Computed values

amorphous In-Ga-O with In:Ga = 2:1, O atom (neighbours In at 2.14 Å (which has 5 O), In at 2.20 Å (5 O), In at 2.25 Å (4 O), In at 2.40 Å (6 O); 2.35 Å from the defect) at an O vacancy holding one H (charge -1; as H on metal; the missing O was bonded to 2 In and 1 Ga; nearest metals Ga at 1.5 Å, In at 2.0 Å, In at 2.6 Å, In at 3.2 Å and Ga at 3.2 Å)
functional: HSE06 ΔSCF on r2SCAN geometries
remark: not checked against measurements; a learned potential made the glass; it may ionize in a larger cell; metals trap two of the electrons, and in HSE06 such forms are almost never as stable as charge +1; without the cell's charged background, about 0.2 eV higher per unit of positive charge
O 1s BE shift vs. mean O BE of the defect-free film: 0.04 eV

beta-Ga₂O₃ (C2/m), (Hf_Ga + Oᵢ) complex, charge +1, on the Ga site with 6 O at 1.94 to 2.07 Å and the O site with 3 Ga at 1.84 to 1.94 Å, atom: O with 1 O at 1.54 Å, 1 Ga at 2.05 Å and 1 Hf at 2.12 Å, part of the defect
functional: HSE06 ΔSCF on r2SCAN geometries
remark: such values missed their lab check
O 1s BE shift referenced to the mean over O sites in the pristine host: 2.22 eV

amorphous In-Ga-O with In:Ga = 1:2, O atom (neighbours Ga at 1.86 Å (which has 4 O), In at 2.09 Å (5 O), Ga at 2.12 Å (5 O), In at 2.26 Å (6 O)), defect-free, melt-quenched sample 4
functional: r2SCAN ΔSCF
remark: not checked against measurements; a learned potential made the glass
O 1s BE shift vs. mean O BE of the defect-free film: -0.16 eV

hydroxylated monoclinic HfO2(-111), with 2.3 terminal OH, 2.3 bridging OH and 2.3 H2O per nm², O atom (bonded to H and C; donating an H bond to O) of intact adsorbed HCOOH, coverage 0.76 per nm²
functional: HSE06 ΔSCF on r2SCAN+rVV10 geometries
remark: not checked against measurements; at best metastable, as a reacted form is lower
O 1s core-level shift (CLS) from the O with H and C as bonded neighbors in an isolated HCOOH molecule: -2.54 eV

bare β-Si₃N₄ (0001) surface, O atom (bonded to H and O; donating an H bond to N) of intact adsorbed H2O2, surface concentration Γ = 0.67 nm⁻²
functional: PBEsol ΔSCF on r2SCAN+rVV10 geometries
remark: not checked against measurements; the surface is metastable, as it has a lower form; at best metastable, as a reacted form is lower; less sure, as electrons probably drifted into a level that the hole pulls down
O 1s CLS vs. gaseous H₂O₂ (O site bonded to H and O): -2.94 eV

amorphous multicomponent oxide with In, Ga and Zn cations in a mole ratio of 3:1:1, O atom (of those within 4 Å) whose 1s level changes most at interstitial H (charge -1)
functional: HSE06 ΔSCF on r2SCAN geometries
remark: not checked against measurements; a learned potential made the glass; without the cell's charged background, about 0.2 eV higher per unit of positive charge; some sites aren't minima in HSE06; some sites include a lasting rearrangement of the glass; most sites probably have a lower form
site-averaged O 1s CLS in 4-fold indium coordination (5 sites, site BE minus mean O BE in the defect-free film): -0.61 eV
O 1s core-level binding energy shift relative to the O average in the defect-free film, averaged over the 3 sites bonded to 1 In and 2 Ga: 0.00 eV
average O 1s binding energy shift of the 3 O atoms coordinated by 1 In, 1 Ga and 1 Zn, with respect to the O average in the defect-free film: -0.34 eV

amorphous InGaZnO₄ with an amorphous HfO₂ overlayer, O atom (bonded to 2 Ga at 1.84 to 1.88 Å and 1 In at 2.07 Å; 4.5 Å from the defect's centre; 4.3 Å into the amorphous InGaZnO4 from the other interface) at an O vacancy (charge +2; 6.5 Å into the amorphous InGaZnO4 from the interface) in a stack
functional: PBEsol ΔSCF on HSE06 geometries
remark: atoms' shifts narrowly missed their lab check; one small model of the interface
change in the same atom's O 1s binding energy on introducing the defect: 0.43 eV
O 1s chemical shift due to initial-state effects, relative to the same atom in the defect-free system: 0.12 eV
final-state (screening) contribution to the O 1s binding energy shift relative to the same atom in the defect-free structure: 0.31 eV

amorphous InGa₃Zn₂O₈ with an amorphous HfO₂ overlayer, O atom (bonded to 1 H at 0.97 Å and 1 Ga at 1.88 Å with an angle of 107°; bonded to the added H; 6.2 Å into the amorphous InGa3Zn2O8 from the interface) at an O vacancy with added 2 H (charge +4; 6.2 Å into the amorphous InGa3Zn2O8 from the interface) in a stack
functional: r2SCAN ΔSCF on HSE06 geometries
remark: atoms' shifts narrowly missed their lab check; one small model of the interface; includes a wider rearrangement of the stack; atoms move off their sites; the passivant doesn't stay bonded at the defect
O 1s core-level shift with respect to the mean binding energy in the interior of a-InGa₃Zn₂O₈ without the defect: 1.21 eV

amorphous multicomponent oxide with In, Ga and Zn cations in a mole ratio of 3:2:1, O atom (neighbours Ga at 1.91 Å (which has 4 O), Ga at 2.02 Å (6 O), In at 2.16 Å (4 O), In at 2.29 Å (6 O); 2.45 Å from the defect) at interstitial H (charge -1; as H on metal; nearest metals Ga at 1.7 Å, In at 2.1 Å, In at 2.1 Å, In at 2.9 Å and Ga at 3.2 Å)
functional: r2SCAN ΔSCF
remark: not checked against measurements; a learned potential made the glass; usually not the lowest form at this charge; without the cell's charged background, about 0.2 eV higher per unit of positive charge
O 1s BE shift vs. mean O BE of the defect-free film: 0.13 eV

HfZrO4 (Pc), La on Hf's site next to Mg on Hf's site, polar orthorhombic phase, Hf and Zr in alternate (001) planes, charge -1, atom: O with 1 O at 1.51 Å, 1 Mg at 2.00 Å, 1 Zr at 2.23 Å and 1 La at 2.94 Å, 2.0 Å from the defect
functional: HSE06 ΔSCF on r2SCAN geometries
remark: such values missed their lab check
oxygen 1s core-electron binding energy minus its value at the same site in the defect-free lattice: 2.40 eV
O 1s BE shift referenced to the mean over O sites in the pristine host: 2.16 eV

bare MgO(100) surface, O atom (bonded to C and Ti, and to Mg of the surface; one of 4 alike) of intact adsorbed Ti(OiPr)4, surface concentration Γ = 0.57 nm⁻²
functional: r2SCAN ΔSCF on r2SCAN+rVV10 geometries
remark: not checked against measurements
ΔE_B(O 1s) relative to O bonded to C and Ti in the free TTIP molecule: -0.85 eV
initial-state part of the O 1s shift (relative to O bonded to C and Ti in gaseous Ti(OiPr)4): -0.07 eV
final-state (screening) part of the O 1s shift (relative to O bonded to C and Ti in gaseous Ti(OiPr)4): -0.78 eV

HfO₂/SiO₂/strained-Si₀.₇₅Ge₀.₂₅(001) stack (Si in-plane lattice parameter), O atom (bonded to 2 Si at 1.62 to 1.64 Å with an angle of 131°; 4.7 Å from the defect's centre; 0.9 Å into the amorphous SiO2 from the Si0.75Ge0.25/SiO2 interface at the channel's upper face) at a Si vacancy with added 4 H (charge 0; 3.0 Å into the Si0.75Ge0.25 from the Si0.75Ge0.25/SiO2 interface at the channel's upper face) in a stack
functional: HSE06 ΔSCF
remark: atoms' shifts narrowly missed their lab check; one small model of the interface; the alloy is an ordered stand-in
change in the same atom's O 1s binding energy on introducing the defect: 0.04 eV

amorphous Ga-Zn-O with Ga:Zn = 1:2, O atom (neighbours Ga at 1.87 Å (which has 4 O), Zn at 1.96 Å (4 O), Zn at 2.03 Å (4 O), Zn at 2.12 Å (4 O); 2.69 Å from the defect) at an O vacancy (charge +2; the missing O was bonded to 1 Ga and 2 Zn; nearest metals Zn at 2.3 Å, Zn at 2.6 Å, Ga at 2.9 Å, Zn at 3.1 Å and Zn at 3.1 Å)
functional: r2SCAN ΔSCF
remark: not checked against measurements; a learned potential made the glass; without the cell's charged background, about 0.2 eV higher per unit of positive charge
O 1s BE shift vs. mean O BE of the defect-free film: 0.67 eV

amorphous InGaZnO₄ with an amorphous Al₂O₃ overlayer, O atom (bonded to 3 Al at 1.72 to 1.93 Å; 2.9 Å from the defect's centre; 2.9 Å into the amorphous Al2O3 from the interface) at an O vacancy with 2 N in place of 2 O beside it (charge +3; spin moment 1 μB; 0.5 Å into the amorphous Al2O3 from the interface) in a stack
functional: r2SCAN ΔSCF on HSE06 geometries
remark: atoms' shifts narrowly missed their lab check; one small model of the interface; the mean of any spin-split line; includes a wider rearrangement of the stack; an unsure alignment; atoms move off their sites
change in the same atom's O 1s binding energy on introducing the defect: 0.38 eV

O(2×2)/Ru(0001) surface with hcp-site O at 1/4 ML coverage, O atom (bonded to C, and to Ru of the surface; one of 3 alike) of intact adsorbed Co(CO)3(NO), surface concentration Γ = 0.99 nm⁻²
functional: r2SCAN ΔSCF on r2SCAN+rVV10 geometries
remark: not checked against measurements
O 1s BE shift (after adding the work function of the surface without adsorbates, reference: O attached to C in Co(CO)₃(NO) vapor): -3.91 eV
O 1s BE shift, initial-state part (adsorbate-free surface WF added, reference: O bonded to C in gas-phase Co(CO)₃(NO)): -0.56 eV
electronic relaxation part of the work-function-corrected oxygen 1s XPS shift vs. O attached to C in Co(CO)₃(NO) vapour (Φ of the adsorbate-free surface added): -3.35 eV

monoclinic ZrO2 (P21/c), Mg on Zr's site next to Mg on Zr's site, charge -2, atom: O with 1 O at 1.49 Å, 1 Mg at 2.04 Å and 1 Zr at 2.23 Å, 2.0 Å from the defect
functional: HSE06 ΔSCF on r2SCAN geometries
remark: such values missed their lab check
oxygen 1s core-electron binding energy minus its value at the same site in the defect-free lattice: 1.97 eV
O 1s BE shift referenced to the mean over O sites in the pristine host: 1.72 eV

amorphous multicomponent oxide with In, Ga and Zn cations in a mole ratio of 4:1:1, O atom (neighbours In at 2.19 Å (which has 6 O), In at 2.20 Å (6 O), In at 2.24 Å (6 O), In at 2.36 Å (6 O), In at 2.46 Å (6 O)), defect-free, melt-quenched sample 6
functional: HSE06 ΔSCF on r2SCAN geometries
remark: not checked against measurements; a learned potential made the glass
O 1s BE shift vs. mean O BE of the defect-free film: -0.01 eV

bixbyite In₂O₃ (Ia3̄), (Ge_In + Zn_In) complex, charge 0, on the In site with 6 O at 2.18 Å and the In site with 6 O at 2.13 to 2.23 Å, atom: O with 1 Ge at 1.88 Å and 2 In at 2.15 to 2.21 Å, 1.9 Å from the defect
functional: r2SCAN ΔSCF
remark: such values missed their lab check
E_B(O 1s) − E_B(O 1s, perfect crystal): -0.15 eV
initial-state contribution to the O 1s core-level shift relative to the perfect crystal: -0.22 eV
final-state relaxation contribution to the O 1s BE shift from the perfect-lattice value: 0.07 eV

amorphous InGaZnO₄ with an amorphous SiO₂ overlayer, O atom (bonded to 1 H at 0.98 Å, 2 Zn at 2.04 to 2.06 Å and 1 In at 2.22 Å; bonded to the added H; 5.1 Å into the amorphous InGaZnO4 from the other interface) at an O vacancy with added 2 H (charge +4; 6.0 Å into the amorphous InGaZnO4 from the interface) in a stack
functional: r2SCAN ΔSCF on HSE06 geometries
remark: atoms' shifts narrowly missed their lab check; one small model of the interface; includes a wider rearrangement of the stack; an unsure alignment; the passivant doesn't stay bonded at the defect
O 1s core-level shift with respect to the mean binding energy in the interior of a-InGaZnO₄ without the defect: 1.75 eV

amorphous In-Zn-O with In:Zn = 2:1, O atom (neighbours Zn at 1.89 Å (which has 4 O), In at 2.12 Å (5 O), Zn at 2.13 Å (5 O), In at 2.32 Å (6 O)), defect-free, melt-quenched sample 7
functional: r2SCAN ΔSCF
remark: not checked against measurements; a learned potential made the glass
O 1s BE shift vs. mean O BE of the defect-free film: 0.34 eV

ZnO, (Al_Zn + Cu_Zn) complex, charge 0, atom: O with 1 Al at 1.75 Å and 2 Zn at 1.96 to 1.97 Å, 1.7 Å from the defect
functional: PBEsol ΔSCF on r2SCAN geometries
remark: such values missed their lab check
E_B(O 1s) − E_B(O 1s, perfect crystal): -0.12 eV

monoclinic HfO₂(001)/amorphous SiO₂ stack, O atom (bonded to 2 Si at 1.63 to 1.66 Å with an angle of 118°; 5.2 Å from the defect's centre; 1.2 Å into the amorphous SiO2 from the interface) at an O vacancy (charge 0; 2.5 Å into the monoclinic HfO2 from the interface) in a stack
functional: HSE06 ΔSCF
remark: atoms' shifts narrowly missed their lab check; one small model of the interface; includes this model's interface dipole
O 1s binding energy shift with respect to the average peak position within the monoclinic HfO₂ without the defect: 1.25 eV

amorphous multicomponent oxide with In, Ga and Zn cations in a mole ratio of 2:3:1, O atom (of a hydroxyl; neighbours Zn at 1.96 Å (which has 4 O), Zn at 2.13 Å (5 O); H at 0.970 Å; 0.97 Å from the defect) at interstitial H (charge -1; as a hydroxyl; nearest metals Zn at 2.3 Å, Zn at 2.4 Å, Ga at 2.5 Å, Ga at 2.6 Å and Zn at 2.7 Å)
functional: HSE06 ΔSCF on r2SCAN geometries
remark: a learned potential made the glass; metals trap two of the electrons, and in HSE06 such forms are almost never as stable as charge +1; without the cell's charged background, about 0.2 eV higher per unit of positive charge
O 1s BE shift vs. mean O BE of the defect-free film: 0.26 eV

amorphous InGaZn₄O₇ with an amorphous Al₂O₃ overlayer, O atom (bonded to 1 H at 0.96 Å, 1 Zn at 1.92 Å and 1 In at 2.19 Å; bonded to the added H; 5.9 Å into the amorphous InGaZn4O7 from the interface) at Sn on Zn's site with added H (charge +1; 6.2 Å into the amorphous InGaZn4O7 from the interface) in a stack
functional: HSE06 ΔSCF
remark: atoms' shifts narrowly missed their lab check; one small model of the interface; includes a wider rearrangement of the stack
O 1s core-level shift with respect to the mean binding energy in the interior of a-InGaZn₄O₇ without the defect: 1.82 eV